{"compound": "Nb2Ta2VAl", "space_group": "C2/m", "method": "PET-MAD-S 1.6 (machine-learned potential)", "shear modulus (Hill average) [GPa]": 73.82, "Young's modulus (Hill average) [GPa]": 191.8, "highest zone-centre vibration of the computed cell [cm⁻¹]": 466.3, "energy of mixing from Nb2V3Al and Nb2Ta3Al in the R-3m structure [meV/atom]": -9.410, "Poisson's ratio (Hill average)": 0.299, "longitudinal speed of sound in a polycrystal [km/s]": 5.082}
{"compound": "MgHgZn2Te3Se", "space_group": "P1", "method": "PET-MAD-S 1.6+D3(BJ) (machine-learned potential)", "shear modulus (Hill average) [GPa]": 18.80, "Young's modulus (Hill average) [GPa]": 49.73, "highest zone-centre vibration of the computed cell [cm⁻¹]": 282.0, "energy of mixing from MgHgZn2Te4 and MgHgZn2Se4 in the I-4 structure [meV/atom]": 7.661, "Poisson's ratio (Hill average)": 0.322, "longitudinal speed of sound in a polycrystal [km/s]": 3.512}
{"compound": "LaCr2P2", "space_group": "I4/mmm", "method": "r2SCAN meta-GGA", "remark": "doubtful", "shear modulus (Hill average) [GPa]": 54.70, "Young's modulus (Hill average) [GPa]": 136.7, "elastic constant C11 [GPa]": 187.7, "elastic constant C12 [GPa]": 73.97, "elastic constant C13 [GPa]": 62.32, "elastic constant C33 [GPa]": 96.49}
{"compound": "VWMoPd", "space_group": "I4mm", "method": "PET-MAD-S 1.6 (machine-learned potential)", "shear modulus (Hill average) [GPa]": 68.74, "Young's modulus (Hill average) [GPa]": 185.6, "highest zone-centre vibration of the computed cell [cm⁻¹]": 266.2, "energy of mixing from V2MoPd and W2MoPd in the P4/nmm structure [meV/atom]": 16.04, "Poisson's ratio (Hill average)": 0.350, "longitudinal speed of sound in a polycrystal [km/s]": 4.973}
{"compound": "ordered ZnSe0.25S0.5Te0.25", "space_group": "I-4", "method": "Stillinger-Weber (force field)", "shear modulus (Hill average) [GPa]": 34.96, "Young's modulus (Hill average) [GPa]": 91.78, "highest zone-centre vibration of the computed cell [cm⁻¹]": 436.4, "energy of mixing from Zn4Se3Te and Zn4S3Te in the I-42m structure [meV/atom]": -0.060, "Poisson's ratio (Hill average)": 0.313, "longitudinal speed of sound in a polycrystal [km/s]": 5.148}
{"compound": "Zr2Ir2AlGa3", "space_group": "Cm", "method": "SevenNet-l3i5 (machine-learned potential)", "shear modulus (Hill average) [GPa]": 15.40, "Young's modulus (Hill average) [GPa]": 44.61, "highest zone-centre vibration of the computed cell [cm⁻¹]": 318.7, "energy of mixing from ZrIrGa2 and ZrIrAl2 in the Cmcm structure [meV/atom]": -10.83, "Poisson's ratio (Hill average)": 0.448, "longitudinal speed of sound in a polycrystal [km/s]": 4.093}
{"compound": "AuCu3Al2", "space_group": "I4_1/amd", "method": "PET-OMat-S (machine-learned potential)", "shear modulus (Hill average) [GPa]": 36.11, "Young's modulus (Hill average) [GPa]": 98.84, "elastic constant C11 [GPa]": 145.2, "elastic constant C12 [GPa]": 129.6, "elastic constant C13 [GPa]": 100.8, "elastic constant C33 [GPa]": 176.5}
{"compound": "NaRhS2", "space_group": "P-3m1", "method": "GGA-PBEsol", "shear modulus (Hill average) [GPa]": 37.21, "Young's modulus (Hill average) [GPa]": 95.50, "elastic constant C11 [GPa]": 153.6, "elastic constant C12 [GPa]": 57.07, "elastic constant C13 [GPa]": 41.37, "elastic constant C33 [GPa]": 96.50}